Relaxed structures from a DFT study of the etch step CF3I(g) → CF3 (on 1 O) + I (on 1 Ge) (CF3I breaking its C-I bond) on bare rutile GeO2(110)

They can include metastable forms, forms that only their symmetry keeps from distorting, and reference structures, such as a clean host or a free molecule. Many lattices were held, and may come from another functional. Learned potentials proposed many of the starting structures, and made any amorphous part.

A slab (1 C, 3 F, 48 Ge, 1 I and 96 O atoms), relaxed in r2SCAN+rVV10 with the first 72 atoms held:
149
Lattice="10.6193 0 0 3.3333 10.0826 0 0 0 30" pbc="T T F"
O 6.471 0.84 6
O 8.796 2.521 6
O 11.121 4.201 6
O 2.828 5.881 6
O 5.153 7.562 6
O 7.478 9.242 6
Ge 5.308 0 7.066
Ge 7.633 1.681 7.066
Ge 9.959 3.361 7.066
Ge 12.284 5.041 7.066
Ge 3.99 6.722 7.066
Ge 6.316 8.402 7.066
O 8.778 0.096 7.162
O 4.163 1.584 7.163
O 11.103 1.776 7.162
O 6.489 3.264 7.163
O 2.809 3.457 7.162
O 8.814 4.944 7.163
O 5.135 5.137 7.162
O 11.139 6.625 7.163
O 7.46 6.818 7.162
O 2.846 8.305 7.163
O 9.786 8.498 7.162
O 5.171 9.986 7.163
Ge 10.618 0 7.459
Ge 2.324 1.68 7.459
Ge 4.649 3.361 7.459
Ge 6.975 5.041 7.459
Ge 9.3 6.722 7.459
Ge 11.626 8.402 7.459
O 6.47 0.84 8.44
O 8.796 2.52 8.44
O 11.121 4.2 8.44
O 2.827 5.881 8.44
O 5.153 7.561 8.44
O 7.478 9.242 8.44
O 10.617 0 9.256
O 2.323 1.68 9.256
O 4.649 3.361 9.256
O 6.974 5.041 9.256
O 9.299 6.722 9.256
O 11.625 8.402 9.256
Ge 6.47 0.84 10.282
Ge 8.795 2.52 10.282
Ge 11.121 4.2 10.282
Ge 2.827 5.881 10.282
Ge 5.152 7.561 10.282
Ge 7.478 9.242 10.282
O 8.347 0.692 10.391
O 4.593 0.988 10.39
O 10.672 2.372 10.391
O 6.918 2.668 10.39
O 2.378 4.053 10.391
O 9.244 4.349 10.39
O 4.704 5.733 10.391
O 11.569 6.029 10.39
O 7.029 7.413 10.391
O 3.275 7.71 10.39
O 9.355 9.094 10.391
O 5.601 9.39 10.39
Ge 1.161 0.84 10.512
Ge 3.486 2.52 10.512
Ge 5.811 4.201 10.512
Ge 8.137 5.881 10.512
Ge 10.462 7.562 10.512
Ge 12.788 9.242 10.512
O 10.617 -0.001 11.677
O 2.323 1.68 11.677
O 4.649 3.36 11.677
O 6.974 5.041 11.677
O 9.3 6.721 11.677
O 11.625 8.402 11.677
O 2.825 5.886 12.249
O 7.474 9.246 12.249
O 6.473 0.851 12.251
O 8.791 2.526 12.263
O 11.11 4.201 12.251
O 5.149 7.566 12.252
Ge 5.308 0.004 13.405
Ge 7.639 1.688 13.44
Ge 9.949 3.357 13.441
Ge 12.28 5.041 13.405
Ge 3.987 6.725 13.417
Ge 6.313 8.406 13.417
O 8.74 0.147 13.538
O 4.198 1.535 13.545
O 11.066 1.829 13.538
O 2.771 3.511 13.529
O 5.094 5.193 13.532
O 11.174 6.577 13.545
O 7.42 6.874 13.532
O 2.881 8.256 13.545
O 9.746 8.552 13.529
O 5.207 9.937 13.545
Ge 10.614 0.004 13.648
Ge 2.321 1.684 13.647
O 6.522 3.219 13.555
Ge 4.644 3.365 13.643
O 8.846 4.899 13.555
Ge 6.97 5.047 13.644
Ge 9.297 6.727 13.643
Ge 11.622 8.405 13.647
O 6.462 0.827 14.665
O 8.801 2.512 14.713
O 11.138 4.203 14.664
O 2.83 5.881 14.675
O 5.153 7.561 14.678
O 7.478 9.239 14.675
O 10.611 0.008 15.493
O 2.317 1.693 15.494
O 4.622 3.383 15.49
O 6.947 5.077 15.493
O 9.285 6.756 15.489
O 11.615 8.411 15.495
Ge 6.457 0.842 16.457
Ge 11.124 4.216 16.456
Ge 2.827 5.89 16.472
Ge 5.146 7.571 16.474
Ge 7.47 9.245 16.471
Ge 8.787 2.535 16.563
O 6.916 2.624 16.684
O 9.287 4.341 16.671
O 8.283 0.741 16.772
O 4.619 0.942 16.763
O 10.648 2.451 16.774
O 2.341 4.119 16.788
Ge 5.801 4.2 16.84
O 4.668 5.795 16.797
Ge 8.141 5.89 16.839
O 11.605 5.991 16.764
O 6.982 7.468 16.796
O 3.308 7.667 16.775
O 9.305 9.15 16.787
O 5.631 9.346 16.773
Ge 1.154 0.857 16.859
Ge 3.48 2.528 16.873
Ge 10.456 7.57 16.873
Ge 12.772 9.254 16.86
O 10.6 0.024 17.93
O 2.321 1.683 17.944
O 4.655 3.364 17.939
O 7.007 4.995 17.929
O 9.294 6.716 17.939
O 11.622 8.406 17.945
I 8.487 3.01 19.57
F 10.998 1.656 20.262
F 9.294 0.336 20.493
C 9.741 1.568 20.655
F 9.668 1.889 21.948

A slab (1 C, 3 F, 48 Ge, 1 I and 96 O atoms), relaxed in r2SCAN+rVV10 with the first 72 atoms held:
149
Lattice="10.6193 0 0 3.3333 10.0826 0 0 0 30" pbc="T T F"
O 6.471 0.84 6
O 8.796 2.521 6
O 11.121 4.201 6
O 2.828 5.881 6
O 5.153 7.562 6
O 7.478 9.242 6
Ge 5.308 0 7.066
Ge 7.633 1.681 7.066
Ge 9.959 3.361 7.066
Ge 12.284 5.041 7.066
Ge 3.99 6.722 7.066
Ge 6.316 8.402 7.066
O 8.778 0.096 7.162
O 4.163 1.584 7.163
O 11.103 1.776 7.162
O 6.489 3.264 7.163
O 2.809 3.457 7.162
O 8.814 4.944 7.163
O 5.135 5.137 7.162
O 11.139 6.625 7.163
O 7.46 6.818 7.162
O 2.846 8.305 7.163
O 9.786 8.498 7.162
O 5.171 9.986 7.163
Ge 10.618 0 7.459
Ge 2.324 1.68 7.459
Ge 4.649 3.361 7.459
Ge 6.975 5.041 7.459
Ge 9.3 6.722 7.459
Ge 11.626 8.402 7.459
O 6.47 0.84 8.44
O 8.796 2.52 8.44
O 11.121 4.2 8.44
O 2.827 5.881 8.44
O 5.153 7.561 8.44
O 7.478 9.242 8.44
O 10.617 0 9.256
O 2.323 1.68 9.256
O 4.649 3.361 9.256
O 6.974 5.041 9.256
O 9.299 6.722 9.256
O 11.625 8.402 9.256
Ge 6.47 0.84 10.282
Ge 8.795 2.52 10.282
Ge 11.121 4.2 10.282
Ge 2.827 5.881 10.282
Ge 5.152 7.561 10.282
Ge 7.478 9.242 10.282
O 8.347 0.692 10.391
O 4.593 0.988 10.39
O 10.672 2.372 10.391
O 6.918 2.668 10.39
O 2.378 4.053 10.391
O 9.244 4.349 10.39
O 4.704 5.733 10.391
O 11.569 6.029 10.39
O 7.029 7.413 10.391
O 3.275 7.71 10.39
O 9.355 9.094 10.391
O 5.601 9.39 10.39
Ge 1.161 0.84 10.512
Ge 3.486 2.52 10.512
Ge 5.811 4.201 10.512
Ge 8.137 5.881 10.512
Ge 10.462 7.562 10.512
Ge 12.788 9.242 10.512
O 10.617 -0.001 11.677
O 2.323 1.68 11.677
O 4.649 3.36 11.677
O 6.974 5.041 11.677
O 9.3 6.721 11.677
O 11.625 8.402 11.677
O 2.818 5.895 12.245
O 7.467 9.254 12.245
O 6.496 0.856 12.259
O 8.794 2.523 12.272
O 11.098 4.181 12.259
O 5.146 7.57 12.251
Ge 5.319 0.012 13.392
Ge 12.268 5.034 13.392
Ge 3.989 6.719 13.418
Ge 6.317 8.402 13.417
O 4.202 1.539 13.53
Ge 7.658 1.711 13.495
Ge 9.92 3.346 13.495
O 2.774 3.513 13.514
O 5.091 5.195 13.528
O 11.169 6.574 13.53
O 7.419 6.878 13.528
O 9.743 8.549 13.514
Ge 10.612 0.007 13.637
O 8.754 0.14 13.562
Ge 2.328 1.689 13.605
O 11.069 1.812 13.562
O 6.513 3.226 13.56
Ge 4.646 3.367 13.644
O 8.842 4.909 13.559
Ge 9.294 6.726 13.644
O 2.887 8.263 13.563
Ge 11.616 8.4 13.605
O 5.197 9.932 13.563
Ge 6.971 5.045 13.651
O 6.457 0.818 14.664
O 11.145 4.205 14.664
O 2.822 5.88 14.665
O 5.155 7.558 14.676
O 7.481 9.246 14.664
O 8.797 2.518 14.761
O 2.356 1.708 15.446
O 11.588 8.378 15.447
O 4.621 3.394 15.495
O 6.941 5.086 15.492
O 9.275 6.758 15.495
O 10.611 0.007 15.574
Ge 6.465 0.836 16.454
Ge 11.126 4.203 16.454
Ge 2.816 5.892 16.462
Ge 5.142 7.575 16.472
Ge 7.47 9.256 16.46
O 8.297 0.686 16.717
Ge 1.233 0.924 16.719
O 10.693 2.417 16.718
O 6.898 2.598 16.681
O 9.317 4.346 16.683
O 3.284 7.7 16.721
Ge 12.684 9.198 16.721
O 5.607 9.379 16.715
O 4.62 0.944 16.758
O 2.344 4.117 16.781
O 4.642 5.818 16.804
O 11.602 5.988 16.758
O 6.967 7.499 16.805
O 9.303 9.146 16.78
Ge 8.781 2.54 16.879
Ge 3.516 2.554 16.877
Ge 5.817 4.196 16.855
Ge 8.138 5.874 16.855
Ge 10.419 7.543 16.877
O 2.338 1.673 17.903
O 6.978 5.035 17.921
O 11.625 8.384 17.903
O 4.655 3.388 17.955
O 9.27 6.723 17.955
O 3.342 10.067 18.004
F 4.494 8.493 19.126
C 3.687 9.591 19.241
I 8.754 2.566 19.444
F 1.023 0.415 19.927
F 13.237 9.22 19.919

A slab (1 C, 3 F, 48 Ge, 1 I and 96 O atoms), relaxed in r2SCAN+rVV10 with the first 72 atoms held:
149
Lattice="10.6193 0 0 3.3333 10.0826 0 0 0 30" pbc="T T F"
O 6.471 0.84 6
O 8.796 2.521 6
O 11.121 4.201 6
O 2.828 5.881 6
O 5.153 7.562 6
O 7.478 9.242 6
Ge 5.308 0 7.066
Ge 7.633 1.681 7.066
Ge 9.959 3.361 7.066
Ge 12.284 5.041 7.066
Ge 3.99 6.722 7.066
Ge 6.316 8.402 7.066
O 8.778 0.096 7.162
O 4.163 1.584 7.163
O 11.103 1.776 7.162
O 6.489 3.264 7.163
O 2.809 3.457 7.162
O 8.814 4.944 7.163
O 5.135 5.137 7.162
O 11.139 6.625 7.163
O 7.46 6.818 7.162
O 2.846 8.305 7.163
O 9.786 8.498 7.162
O 5.171 9.986 7.163
Ge 10.618 0 7.459
Ge 2.324 1.68 7.459
Ge 4.649 3.361 7.459
Ge 6.975 5.041 7.459
Ge 9.3 6.722 7.459
Ge 11.626 8.402 7.459
O 6.47 0.84 8.44
O 8.796 2.52 8.44
O 11.121 4.2 8.44
O 2.827 5.881 8.44
O 5.153 7.561 8.44
O 7.478 9.242 8.44
O 10.617 0 9.256
O 2.323 1.68 9.256
O 4.649 3.361 9.256
O 6.974 5.041 9.256
O 9.299 6.722 9.256
O 11.625 8.402 9.256
Ge 6.47 0.84 10.282
Ge 8.795 2.52 10.282
Ge 11.121 4.2 10.282
Ge 2.827 5.881 10.282
Ge 5.152 7.561 10.282
Ge 7.478 9.242 10.282
O 8.347 0.692 10.391
O 4.593 0.988 10.39
O 10.672 2.372 10.391
O 6.918 2.668 10.39
O 2.378 4.053 10.391
O 9.244 4.349 10.39
O 4.704 5.733 10.391
O 11.569 6.029 10.39
O 7.029 7.413 10.391
O 3.275 7.71 10.39
O 9.355 9.094 10.391
O 5.601 9.39 10.39
Ge 1.161 0.84 10.512
Ge 3.486 2.52 10.512
Ge 5.811 4.201 10.512
Ge 8.137 5.881 10.512
Ge 10.462 7.562 10.512
Ge 12.788 9.242 10.512
O 10.617 -0.001 11.677
O 2.323 1.68 11.677
O 4.649 3.36 11.677
O 6.974 5.041 11.677
O 9.3 6.721 11.677
O 11.625 8.402 11.677
O 2.825 5.885 12.246
O 5.15 7.565 12.249
O 7.475 9.245 12.246
O 6.474 0.85 12.25
O 8.792 2.525 12.262
O 11.11 4.2 12.25
Ge 5.309 0.003 13.404
Ge 7.64 1.686 13.439
Ge 9.95 3.356 13.439
Ge 12.28 5.04 13.404
Ge 3.987 6.724 13.414
Ge 6.314 8.404 13.414
O 8.741 0.146 13.537
O 4.198 1.534 13.541
O 11.067 1.827 13.537
O 2.771 3.51 13.526
O 5.095 5.192 13.529
O 11.176 6.575 13.541
O 7.421 6.873 13.529
O 2.882 8.254 13.541
O 9.747 8.551 13.526
O 5.208 9.935 13.541
Ge 10.615 0.002 13.646
Ge 2.322 1.682 13.645
O 6.523 3.218 13.553
Ge 4.645 3.363 13.642
O 8.847 4.897 13.552
Ge 6.971 5.045 13.643
Ge 9.298 6.726 13.642
Ge 11.623 8.404 13.646
O 6.465 0.824 14.664
O 8.803 2.511 14.712
O 11.137 4.201 14.664
O 2.831 5.88 14.671
O 5.154 7.561 14.674
O 7.479 9.239 14.671
O 10.613 0.005 15.492
O 2.32 1.688 15.493
O 4.624 3.381 15.487
O 6.951 5.074 15.491
O 9.289 6.751 15.488
O 11.618 8.408 15.493
Ge 6.459 0.84 16.456
Ge 11.125 4.212 16.456
Ge 2.829 5.887 16.467
Ge 5.149 7.568 16.469
Ge 7.473 9.243 16.468
Ge 8.788 2.531 16.561
O 6.917 2.622 16.677
O 9.29 4.335 16.683
O 8.284 0.738 16.772
O 4.621 0.94 16.76
O 10.649 2.446 16.77
O 2.343 4.115 16.78
Ge 5.804 4.197 16.838
O 4.671 5.792 16.789
Ge 8.144 5.889 16.839
O 11.608 5.988 16.76
O 6.985 7.465 16.789
O 3.311 7.665 16.769
O 9.308 9.148 16.782
O 5.634 9.343 16.769
Ge 1.155 0.856 16.858
Ge 3.482 2.526 16.87
Ge 10.46 7.568 16.871
Ge 12.776 9.252 16.858
O 10.604 0.02 17.929
O 2.322 1.681 17.942
O 4.656 3.362 17.936
O 7.009 4.995 17.928
O 9.297 6.716 17.937
O 11.627 8.402 17.943
I 8.458 2.969 19.58
F 9.001 0.177 20.298
F 10.788 1.396 20.439
C 9.487 1.351 20.655
F 9.256 1.539 21.956

A slab (1 C, 3 F, 48 Ge, 1 I and 96 O atoms), relaxed in r2SCAN+rVV10 with the first 72 atoms held:
149
Lattice="10.6193 0 0 3.3333 10.0826 0 0 0 30" pbc="T T F"
O 6.471 0.84 6
O 8.796 2.521 6
O 11.121 4.201 6
O 2.828 5.881 6
O 5.153 7.562 6
O 7.478 9.242 6
Ge 5.308 0 7.066
Ge 7.633 1.681 7.066
Ge 9.959 3.361 7.066
Ge 12.284 5.041 7.066
Ge 3.99 6.722 7.066
Ge 6.316 8.402 7.066
O 8.778 0.096 7.162
O 4.163 1.584 7.163
O 11.103 1.776 7.162
O 6.489 3.264 7.163
O 2.809 3.457 7.162
O 8.814 4.944 7.163
O 5.135 5.137 7.162
O 11.139 6.625 7.163
O 7.46 6.818 7.162
O 2.846 8.305 7.163
O 9.786 8.498 7.162
O 5.171 9.986 7.163
Ge 10.618 0 7.459
Ge 2.324 1.68 7.459
Ge 4.649 3.361 7.459
Ge 6.975 5.041 7.459
Ge 9.3 6.722 7.459
Ge 11.626 8.402 7.459
O 6.47 0.84 8.44
O 8.796 2.52 8.44
O 11.121 4.2 8.44
O 2.827 5.881 8.44
O 5.153 7.561 8.44
O 7.478 9.242 8.44
O 10.617 0 9.256
O 2.323 1.68 9.256
O 4.649 3.361 9.256
O 6.974 5.041 9.256
O 9.299 6.722 9.256
O 11.625 8.402 9.256
Ge 6.47 0.84 10.282
Ge 8.795 2.52 10.282
Ge 11.121 4.2 10.282
Ge 2.827 5.881 10.282
Ge 5.152 7.561 10.282
Ge 7.478 9.242 10.282
O 8.347 0.692 10.391
O 4.593 0.988 10.39
O 10.672 2.372 10.391
O 6.918 2.668 10.39
O 2.378 4.053 10.391
O 9.244 4.349 10.39
O 4.704 5.733 10.391
O 11.569 6.029 10.39
O 7.029 7.413 10.391
O 3.275 7.71 10.39
O 9.355 9.094 10.391
O 5.601 9.39 10.39
Ge 1.161 0.84 10.512
Ge 3.486 2.52 10.512
Ge 5.811 4.201 10.512
Ge 8.137 5.881 10.512
Ge 10.462 7.562 10.512
Ge 12.788 9.242 10.512
O 10.617 -0.001 11.677
O 2.323 1.68 11.677
O 4.649 3.36 11.677
O 6.974 5.041 11.677
O 9.3 6.721 11.677
O 11.625 8.402 11.677
O 11.114 4.196 12.249
O 2.827 5.882 12.245
O 5.153 7.563 12.248
O 7.479 9.243 12.247
O 6.477 0.845 12.252
O 8.795 2.52 12.262
Ge 5.311 0.003 13.407
Ge 7.639 1.684 13.439
Ge 9.951 3.356 13.435
Ge 12.282 5.039 13.403
Ge 3.99 6.722 13.412
Ge 6.317 8.403 13.412
O 8.742 0.145 13.544
O 4.199 1.533 13.534
O 11.067 1.827 13.541
O 6.525 3.215 13.543
O 2.772 3.509 13.533
O 8.85 4.896 13.544
O 5.097 5.191 13.534
O 11.176 6.573 13.535
O 7.423 6.871 13.536
O 2.883 8.253 13.536
O 9.749 8.55 13.536
O 5.21 9.934 13.535
Ge 10.617 0 13.645
Ge 2.324 1.681 13.642
Ge 4.649 3.361 13.643
Ge 6.974 5.042 13.647
Ge 9.3 6.723 13.647
Ge 11.625 8.401 13.647
O 6.461 0.836 14.671
O 8.797 2.521 14.711
O 11.13 4.206 14.664
O 2.828 5.882 14.668
O 5.154 7.562 14.672
O 7.479 9.242 14.67
O 2.33 1.678 15.489
O 4.644 3.364 15.488
O 6.968 5.05 15.492
O 9.298 6.732 15.495
O 11.628 8.391 15.494
O 3.339 10.076 15.489
Ge 6.465 0.838 16.468
Ge 11.127 4.21 16.453
Ge 2.831 5.885 16.464
Ge 5.155 7.563 16.467
Ge 7.479 9.241 16.466
Ge 8.796 2.52 16.552
O 8.299 0.723 16.73
O 9.295 4.317 16.736
Ge 1.167 0.842 16.846
O 4.625 0.936 16.768
O 10.66 2.435 16.755
O 6.938 2.612 16.753
O 2.345 4.109 16.765
O 4.67 5.787 16.772
O 11.612 5.983 16.771
O 6.993 7.464 16.777
O 3.316 7.661 16.772
O 9.315 9.145 16.777
O 5.641 9.339 16.77
Ge 3.485 2.522 16.863
Ge 5.811 4.2 16.851
Ge 8.144 5.88 16.863
Ge 10.464 7.563 16.873
Ge 12.784 9.244 16.858
O 10.619 0.009 17.926
O 2.32 1.682 17.938
O 4.643 3.371 17.933
O 6.984 5.025 17.934
O 9.303 6.717 17.945
O 11.627 8.407 17.944
F 6.333 1.297 19.381
I 9.008 2.402 19.659
C 6.931 2.123 20.252
F 6.285 3.264 20.295
F 6.909 1.552 21.448

A slab (1 C, 3 F, 48 Ge, 1 I and 96 O atoms), relaxed in r2SCAN+rVV10 with the first 72 atoms held:
149
Lattice="10.6193 0 0 3.3333 10.0826 0 0 0 30" pbc="T T F"
O 6.471 0.84 6
O 8.796 2.521 6
O 11.121 4.201 6
O 2.828 5.881 6
O 5.153 7.562 6
O 7.478 9.242 6
Ge 5.308 0 7.066
Ge 7.633 1.681 7.066
Ge 9.959 3.361 7.066
Ge 12.284 5.041 7.066
Ge 3.99 6.722 7.066
Ge 6.316 8.402 7.066
O 8.778 0.096 7.162
O 4.163 1.584 7.163
O 11.103 1.776 7.162
O 6.489 3.264 7.163
O 2.809 3.457 7.162
O 8.814 4.944 7.163
O 5.135 5.137 7.162
O 11.139 6.625 7.163
O 7.46 6.818 7.162
O 2.846 8.305 7.163
O 9.786 8.498 7.162
O 5.171 9.986 7.163
Ge 10.618 0 7.459
Ge 2.324 1.68 7.459
Ge 4.649 3.361 7.459
Ge 6.975 5.041 7.459
Ge 9.3 6.722 7.459
Ge 11.626 8.402 7.459
O 6.47 0.84 8.44
O 8.796 2.52 8.44
O 11.121 4.2 8.44
O 2.827 5.881 8.44
O 5.153 7.561 8.44
O 7.478 9.242 8.44
O 10.617 0 9.256
O 2.323 1.68 9.256
O 4.649 3.361 9.256
O 6.974 5.041 9.256
O 9.299 6.722 9.256
O 11.625 8.402 9.256
Ge 6.47 0.84 10.282
Ge 8.795 2.52 10.282
Ge 11.121 4.2 10.282
Ge 2.827 5.881 10.282
Ge 5.152 7.561 10.282
Ge 7.478 9.242 10.282
O 8.347 0.692 10.391
O 4.593 0.988 10.39
O 10.672 2.372 10.391
O 6.918 2.668 10.39
O 2.378 4.053 10.391
O 9.244 4.349 10.39
O 4.704 5.733 10.391
O 11.569 6.029 10.39
O 7.029 7.413 10.391
O 3.275 7.71 10.39
O 9.355 9.094 10.391
O 5.601 9.39 10.39
Ge 1.161 0.84 10.512
Ge 3.486 2.52 10.512
Ge 5.811 4.201 10.512
Ge 8.137 5.881 10.512
Ge 10.462 7.562 10.512
Ge 12.788 9.242 10.512
O 10.617 -0.001 11.677
O 2.323 1.68 11.677
O 4.649 3.36 11.677
O 6.974 5.041 11.677
O 9.3 6.721 11.677
O 11.625 8.402 11.677
O 2.829 5.879 12.247
O 5.155 7.559 12.249
O 7.48 9.238 12.247
O 6.481 0.841 12.25
O 8.798 2.516 12.263
O 11.116 4.19 12.25
Ge 5.31 0.001 13.404
Ge 7.641 1.685 13.44
Ge 9.951 3.354 13.44
Ge 12.282 5.038 13.404
Ge 3.991 6.719 13.414
Ge 6.317 8.4 13.415
O 4.2 1.531 13.526
O 6.524 3.214 13.537
O 2.773 3.507 13.54
O 8.85 4.895 13.537
O 5.097 5.188 13.541
O 11.177 6.572 13.527
O 7.423 6.869 13.541
O 2.885 8.251 13.53
O 9.749 8.548 13.541
O 5.21 9.931 13.53
O 8.744 0.143 13.553
Ge 2.327 1.677 13.642
O 11.068 1.823 13.552
Ge 4.65 3.358 13.645
Ge 6.976 5.038 13.647
Ge 9.301 6.719 13.646
Ge 11.626 8.397 13.643
Ge 3.334 10.078 13.644
O 6.453 0.839 14.664
O 8.789 2.53 14.712
O 11.127 4.216 14.664
O 2.827 5.885 14.672
O 5.152 7.563 14.675
O 7.475 9.243 14.672
O 2.348 1.66 15.488
O 4.652 3.352 15.492
O 6.977 5.036 15.492
O 9.306 6.716 15.494
O 11.637 8.371 15.488
O 3.355 10.05 15.492
Ge 6.466 0.828 16.456
Ge 11.132 4.202 16.456
Ge 2.833 5.881 16.468
Ge 5.157 7.556 16.47
Ge 7.477 9.236 16.469
Ge 8.803 2.509 16.561
O 8.302 0.704 16.675
O 10.674 2.42 16.684
Ge 1.17 0.844 16.839
O 4.63 0.926 16.785
O 6.942 2.594 16.773
O 2.35 4.102 16.76
O 9.306 4.303 16.77
O 4.672 5.781 16.769
O 11.617 5.976 16.781
O 6.994 7.459 16.771
O 3.32 7.66 16.79
O 9.318 9.135 16.76
Ge 12.781 9.236 16.841
O 5.635 9.332 16.789
Ge 3.49 2.516 16.871
Ge 5.816 4.186 16.857
Ge 8.148 5.872 16.859
Ge 10.465 7.556 16.871
O 10.584 0.049 17.929
O 2.318 1.678 17.938
O 4.647 3.363 17.941
O 6.987 5.021 17.929
O 9.299 6.72 17.944
O 11.627 8.41 17.938
I 9.118 2.053 19.577
F 6.602 3.389 20.261
F 8.29 4.733 20.468
C 7.858 3.499 20.651
F 7.938 3.199 21.948
